{"compound": "tetragonal Na2H4InO4Br", "space_group": "P4/nmm, no. 129", "method": "r2SCAN", "mean electron effective mass [m_e]": 0.43}
{"compound": "monoclinic Sc5GaN6", "space_group": "C2/m, no. 12", "system": "+3% equibiaxial strain in (001), other strain components zero", "method": "HSE06", "remark": "doubtful", "mean electron effective mass [m_e]": 0.33}
{"compound": "Sc2Ga4AlInO12", "space_group": "C2", "system": "+2% uniaxial strain along [100], other dimensions held", "method": "r2SCAN", "mean electron effective mass [m_e]": 0.35}
{"compound": "trigonal BaSrLi2P2", "space_group": "P-3m1, no. 164", "method": "LDA", "mean electron effective mass [m_e]": 0.41}
{"compound": "beta-BaHfP2O8", "method": "PBEsol", "mean electron effective mass [m_e]": 0.68}
{"compound": "orthorhombic SrIn2O4 (strontium indium oxide)", "space_group": "Ama2, no. 40", "system": "+1.5% biaxial strain parallel to (001)", "method": "r2SCAN-L", "mean electron effective mass [m_e]": 0.32}
{"compound": "rhombohedral Al7PAs6", "space_group": "R3m, no. 160", "system": "-1% biaxial strain parallel to (0001)", "method": "r2SCAN", "mean electron effective mass [m_e]": 0.32}
{"compound": "monoclinic C6H9N3S2", "space_group": "P2_1, no. 4", "system": "+1.2% biaxial strain parallel to (001)", "method": "HSE12", "mean electron effective mass [m_e]": 2.25}
{"compound": "tetragonal C2HgN2", "space_group": "I-42d, no. 122", "system": "P = 6 GPa", "method": "rev-vdW-DF2", "mean electron effective mass [m_e]": 1.01}
{"compound": "orthorhombic Na2SnCl4", "space_group": "Cmmm, no. 65", "system": "lattice parameters set to Na2SnBr4 values", "method": "PBEsol", "remark": "doubtful", "mean electron effective mass [m_e]": 0.77}
{"compound": "tetragonal RbKCu2C4", "space_group": "P-4m2, no. 115", "method": "PBEsol", "mean electron effective mass [m_e]": 0.40}
{"compound": "tetragonal CaSnO3 (calcium metastannate)", "space_group": "P4/mbm, no. 127", "system": "lattice parameters set to CaZrO3 values", "method": "LDA", "mean electron effective mass [m_e]": 0.29}
{"compound": "trigonal InGa3Al4N8", "space_group": "P3m1, no. 156", "system": "P = 3 GPa", "method": "GLLB-SC", "mean electron effective mass [m_e]": 0.34}
{"compound": "trigonal RbKPb2Bi2", "space_group": "P3m1, no. 156", "method": "r2SCAN", "remark": "doubtful", "mean electron effective mass [m_e]": 0.21}
{"compound": "C8H7NO2", "space_group": "P21", "method": "r2SCAN+D3(BJ)", "remark": "doubtful", "mean electron effective mass [m_e]": 4.12}
{"compound": "InGa2TeSe2", "space_group": "P3m1", "method": "mBEEF", "mean electron effective mass [m_e]": 0.17}